DFT results

[HSE06] Ag1 Hg2 Mg2 Zn1 (space group C2/m, #12) (remark: doubtful: the cell and its end members may not have kept one structure): energy of mixing from Mg2AgZn3 and Mg2AgHg3 in the R-3m structure = -8.390 meV/atom